Simulation summary

r2SCAN-D4//ωB97X-D3(BJ) run on pre-reaction complex of the gas-phase oxidative addition IrCl3 + HI → IrHCl3I, 2S+1 = 3 (remark: not checked against measurements; strong spin-orbit coupling is left out) finished: enthalpy change from the free reactants at 298 K = -70.8 kJ mol⁻¹
DFT-PBEsol run on lone Fe ad-atom on Ru(0001) (remark: the same calculation in r2SCAN+rVV10 missed its lab check on metal adatoms) finished: ΔE_ads from the free atom (negative = exothermic) = -4.885 eV
ωB97X-D3(BJ) run on reactant complex of the gas-phase ligand exchange Pt(acac)2 + BCl3 → Pt(acac)Cl + BCl2OC(CH3)(CHC(CH3)(O)), singlet; acac: acetylacetonate finished: d(Pt–O) for the bond broken by the reaction = 2.02 Å, Mayer bond order of the Pt–O bond broken in the reaction = 0.90, d(B–Cl) for the bond broken by the reaction = 1.82 Å, Mayer bond order of the B–Cl bond broken in the reaction = 1.13, Pt-Cl bond distance (bond that forms during the reaction) = 3.18 Å, Mayer bond order (MBO) of the Pt–Cl bond created during the reaction = 0.09
RPBE on r2SCAN geometries run on Al (Fm-3m), dissolved Ti (remark: the same calculation in r2SCAN missed its lab check on differences between solutes) finished: activation energy for vacancy-mediated diffusion at equilibrium, referenced to the most stable site = 1.93 eV
DFT-HSE06 run on C-for-Si substitution near the SiO2/Si3N4 interface, site in the amorphous SiO2 film, 1.8 Å off interface 2, bonds to 1 nitrogen and 3 oxygen (remark: one site in one model; includes a wider rearrangement of the stack; its depth differs with its charge; this method missed its lab check) finished: effective correlation energy U (negative for negative-U behavior), charge state -1 = -2.72 eV
DFT-PBEsol run on NbN (niobium nitride) (Fm-3m), uniaxial strain ⊥ (110), zero transverse strain (remark: in r2SCAN the structure is unstable, or nearly so, even before it's strained) finished: tensile stress (true) at 1.2% extension = 5.83 GPa, tensile stress (true) at 3% extension = 13.8 GPa, tensile stress (true) at 6% extension = 24.3 GPa, tensile stress (true) at 9% extension = 32.0 GPa, tensile stress (true) at 12% extension = 36.9 GPa, tensile stress (true) at 15% extension = 39.7 GPa
r2SCAN+rVV10 run on AlN(10-10) surface with each top-layer Al capped by one NH2 and each top-layer N by one H, loss peak (mostly the N-H stretch of NH bonded to three Al) in the infrared difference spectrum (after less before, reacting groups only, field normal to the surface, 20 cm-1 line width) of the step N-H* + N-Hf(NH2)3* → (N)2Hf(NH2)2* + NH3 (earlier: HfCl4 binds at N-H and loses Cl as HCl, then NH3 replaces the grafted group's Cl with NH2, releasing HCl (three times)), 0.9 nm² per periodic cell (remark: the product may have lower forms) finished: harmonic frequency = 3410 cm⁻¹
LAK on r2SCAN geometries run on amorphous In-Ga oxide (In:Ga = 2:1), O atom (bonded to 1 In and 2 Ga; 3.17 Å from the defect) at interstitial H (charge -1; as H on metal; nearest metals In at 1.9 Å, In at 1.9 Å, Ga at 2.6 Å, In at 3.2 Å and Ga at 3.3 Å) (remark: such values missed their lab check; a learned potential made the glass; usually not the lowest form at this charge; includes a lasting rearrangement of the glass) finished: ¹⁷O quadrupolar coupling constant C_Q = 4.97 MHz
PBEsol with spin-orbit coupling run on AgSbP2S6 monolayer, CuInP2S6 structure type, geometry optimization started from a polar phase (remark: not checked against measurements; another form is lower than the polar one) finished: VBM vs. upper vacuum level (at 0.47 of Γ→M) = -5.760 eV, conduction band edge at K with respect to the vacuum level above the slab = -4.212 eV
PBEsol on r2SCAN geometries run on orthorhombic Hf0.5Zr0.5O2 between W(001) electrodes with 6.0 more O per nm², N on O's site (1.3 Å outside the electrode's outer plane that the polarization points away from; nearest its centre are N at 0.0 Å, W at 1.9 Å and W at 2.1 Å) in a stack (remark: atoms' shifts narrowly missed their lab check; one small model of the interface; the stack has a lower, rebuilt form) finished: defect-induced Hf 4f BE shift in the initial-state approximation (one atom, 3.6 Å from the defect center) = -0.03 eV, mean initial-state O 1s core-electron binding energy shift (ΔCEBE) induced by the defect on 2 atoms lying 3.6 Å from its centre = -0.02 eV
r2SCAN+rVV10//rev-vdW-DF2 run on reaction AlH3(N(CH3)3)* → AlH2(N(CH3)3)* + H* on Mo(110) precovered with 2.3 (Cp) per nm², slab cell with a surface area of 1.75 nm² (remark: the same calculation in rev-vdW-DF2 missed its lab check on clean surfaces' barriers) finished: saddle-point energy with respect to the gaseous reactant = -3.54 eV
PBEsol on rescaled r2SCAN geometries run on CoSi (cobalt monosilicide) (P213), S interstitial (S_i), additional low-lying site, S located 0.85 Å from the nearest unrelaxed Co position and adjacent to 3 Co and 2 Si, host Co relaxed away from the lattice sites (remark: not checked against measurements; the small cell strains the interstitial, raising its energy) finished: energy relative to the most stable r2SCAN site (S with 3 Co and 2 Si neighbors, host Si displaced off the lattice sites) excluding zero-point energy = 0.21 eV
r2SCAN on HSE06 geometries run on silicon-I, Sb-Te pair (Sb_Si–Te_Si), charge 0, spin 1/2, about C3v symmetry, nucleus: Si with 3 Si at 2.33 to 2.34 Å and 1 Te at 2.57 Å, with the most spin, mean of 3 alike (remark: the cell is far too small for this state) finished: net unpaired spin inside the atomic Voronoi polyhedron = 0.092 electrons
binary-encounter-Bethe (BEB) theory on Hartree-Fock orbitals with an ωB97M-V threshold run on gaseous In(SH)3, name: tris(sulfanyl)indium (remark: this method missed its lab check) finished: maximum total electron ionization cross section σ_max = 15.4 Å²
r2SCAN+rVV10 run on zinc blende ZnS(110), unpassivated, etch step NF3(g) → F (on 1 Zn) + NF2 (on 1 S) (NF3 breaking its N-F bond), 1.22 nm² slab cell (remark: not checked against measurements) finished: activation energy from the adsorbed state = 0.32 eV, transition state energy with respect to the separated reactants = 0.03 eV, backward reaction barrier = 0.35 eV, max_(i<j) (E_j − E_i) along the reaction path = 0.32 eV
DFT-r2SCAN run on amorphous Ga-Zn-O with Ga:Zn = 1:2, Zn atom (bonded to 5 O; 3.83 Å from the defect) at an O vacancy (charge +2; the missing O was bonded to 1 Ga and 3 Zn; nearest metals Ga at 2.1 Å, Zn at 2.3 Å, Zn at 2.4 Å, Zn at 2.5 Å and Zn at 3.2 Å) (remark: such values missed their lab check; a learned potential made the glass) finished: C_Q(⁶⁷Zn) = -24.4 MHz, η_Q = 0.33
B3LYP-D4/C-PCM run on second transition state in the aqueous cleavage of the Si-Si bond of SiH3-SiH3 (a cluster model of silicon) by OH⁻, 2 further explicit waters, etchant at 1 mol/L, associative path; at this point: Si-Si breaks finished: d(Si–Si) for the bond to the leaving group = 2.732 Å, imaginary frequency magnitude = 101 cm⁻¹
DFT-HSE06 run on Zn4SeS3 (P-43m), Pt incorporated on the Zn sublattice (Pt_Zn), ordered alloy (remark: spin-orbit coupling matters here, and is left out; less sure for a partly filled d or f shell; the host's gap may be too narrow) finished: ε(+/0) − E_v = 0.68 eV, E_c − ε(+/0) = 2.35 eV, ε(0/-) − E_v = 1.75 eV, E_c − ε(0/-) = 1.29 eV, ε(-/2-) − E_v = 2.71 eV, E_c − ε(-/2-) = 0.32 eV
DFT-HSE06 run on alpha-quartz SiO2 (P3221), Al on Si's site next to Sn on Si's site, charge +1, spin 1, about C1 symmetry, nucleus: O with 1 Si at 1.60 Å and 1 Al at 1.67 Å, 2.74 Å from the atom with the most spin (remark: HSE06, which gave the structure, may spread the hole too far) finished: isotropic hyperfine parameter a for ¹⁷O = -2.81 MHz, anisotropic ¹⁷O hyperfine coupling constant b (A∥ = a + 2b) = -5.58 MHz, ¹⁷O quadrupolar coupling constant C_Q = -3.17 MHz, quadrupolar asymmetry parameter η_Q = 0.61, net unpaired spin inside the atomic Voronoi polyhedron = 0.094 electrons, local s-channel spin population (PAW-sphere projection) = 0.002 electrons
DFT-PBEsol run on 4H-SiC(0001) with one Si–H bond at every outermost Si atom, band of the torsion of CH3 bonded to Si (2 modes per cell) at the reacting site after the step Si-H* + SiMe3(NMe2) → Si-SiMe3* + HNMe2, 1.0 nm² per periodic cell (remark: not checked against measurements; the product may have lower forms; less sure, as it couples to atoms that were held) finished: out-of-plane IR intensity per cell = 0.6 km/mol
DFT-HSE06 run on HfZrO4 (HZO) (Pc), C-Sr pair (C_O–Sr_Hf), chemically ordered alloy, most stable configuration at every charge state (remark: the supercell may bias an open shell's anisotropy; its two charges lie on unlike sites or axes; not checked against measurements) finished: CTL (-1/-2) referenced to the valence band edge, cell volume changed hydrostatically by -1.5% = 3.535 eV, CTL (-1/-2) referenced to the valence band edge, cell volume changed hydrostatically by +1.5% = 3.488 eV, CTL (-1/-2) referenced to the valence band edge, -2% in-plane biaxial strain on (001) = 3.456 eV, Fermi level above E_V at which the stable charge state changes between -1 and -2, at -1% strain under uniaxial stress along [100] = 3.500 eV, Fermi level above E_V at which the stable charge state changes between -1 and -2, at +1% strain under uniaxial stress along [100] = 3.516 eV
r2SCAN+rVV10 run on MFM capacitor at V = 0 (film: Pca21 Hf0.5Zr0.5O2 (111), both electrodes: Ru (0001)), 6 cation planes thick, ordered alloy, hcp Ru strained to fit the film, abrupt single-domain model, polarization counted from cubic fluorite, with Pt in place of the metal of the electrode's first plane at its top interface, at the bottom electrode (remark: this method missed its lab check; includes any change in the interface's bonding) finished: change in the interfacial barrier E_C − E_F on ferroelectric switching (P away from minus toward the electrode) = -0.23 eV, screening length λ_eff = -0.032 Å
PBE0-D3(BJ)//ωB97X-D3(BJ) run on reactant complex of the gas-phase oxidative addition TaHCp2 + Si2H6 → TaH(SiH3)2Cp2, 2S+1 = 3 (remark: not checked against measurements; strong spin-orbit coupling is left out) finished: enthalpy change from the free reactants at 298 K = -14.9 kJ mol⁻¹
DFT-HSE06 run on N_O with added H near the a-Al2O3/a-InGaZnO4 interface, depth in a-InGaZnO4 = 2.7 Å, relative to interface 2 (remark: one site in one model; the defect moves or rebonds away from this site; an unsure charge correction; includes a wider rearrangement of the stack; not checked against measurements) finished: binding energy E_b referenced to an isolated H atom, positive for a bound state, with the defect charge unchanged at +4 = 2.91 eV